DFT results

compound & symmetry & case & theory & result \\
\hline
orthorhombic Ca3Pd2O7 (calcium palladium oxide) & Cmc21 & - & r²SCAN & bulk modulus 148 GPa \\
monoclinic ZnGeO3 & C2/c & - & DD-RSH-CAM with spin-orbit coupling & calculated smallest vertical gap relative to the band gap Eg, both from DD-RSH-CAM 0.17 eV \\
CuBeGaSe3 & Cm & - & HSE06+D3 & calculated smallest direct gap 1.98 eV; calculated band gap in the presence of spin-orbit coupling 1.96 eV; ρ 5.39 g cm⁻³; energy above the convex hull of competing phases 25 meV/atom \\
Sc3Ni6Ge2 & Im-3m & - & r²SCAN & current spin polarization P (majority minus minority) 0.00 %; lowest intraband plasma frequency over all polarization directions 1.68 eV; intraband plasma frequency maximised over crystal directions 1.68 eV; ρλ product 32.1 10⁻¹⁶ Ω m²; resistivity–mean free path product along the most favorable axis 32.1 10⁻¹⁶ Ω m²; resistivity × electron MFP, worst axis 32.1 10⁻¹⁶ Ω m² \\
orthorhombic Pd4PbAs3 (palladium lead arsenide) & Imm2 & - & r²SCAN & shear modulus 30 GPa; Young modulus 84 GPa \\
Sr2HfS4 & Pbam & - & r²SCAN & volume 25.0 A^3/atom \\
AlTa2O6 & P42/mnm & (110) surface, against: water & band alignment (HSE06, as a correction to r²SCAN) & band-edge margin for hydrogen production at pH 7 with the HSE06 hybrid functional 0.84 eV; VBM offset below the O₂/H₂O redox level at pH 7 (HSE06) -0.60 eV; limiting margin by which the HSE06 band edges straddle the water redox potentials at pH 7 -0.60 eV \\
tetragonal intermetallic GdNiIn5 & P4/mmm & - & r²SCAN & largest atomic magnetic moment 7.16 Bohr magnetons; spontaneous magnetization 0.00 T; magnitude of the spin polarization at the Fermi level 0.00 %; energy advantage of parallel spin alignment over the best alternative arrangement -18 meV per magnetic atom \\
tetragonal MnGaSi (manganese gallium silicide) & I4mm & - & r²SCAN & shear modulus 137 GPa; Young modulus 328 GPa \\
orthorhombic intermetallic Mg2HfIr3 & Cmmm & (110) face & r²SCAN & surface energy γ 2.33 J m-2 \\
TiO2-II & Pbcn & - & HSE06 & total magnetic moment per atom 0.00 μ_B/atom \\
orthorhombic intermetallic LiAg14In & Amm2 & - & r²SCAN & total magnetic moment per atom 0.00 μ_B/atom \\
orthorhombic Pd3B (palladium boride) & Pnma & (010) face & RPBE & surface energy γ 1.13 J m-2 \\
Ta2VOs & Fm-3m & (111) surface & r²SCAN & surface energy γ 2.91 J m-2 \\
orthorhombic NiIrGe2 (nickel iridium germanide) & Pmn21 & - & r²SCAN & volume 14.6 A^3/atom \\
Al2ZnO4 spinel & Fd-3m & - & diffusion Monte Carlo on cohesion (with LDA's fixed nodes, against r²SCAN) & DMC correction to the cohesive energy -0.08 eV atom⁻¹ \\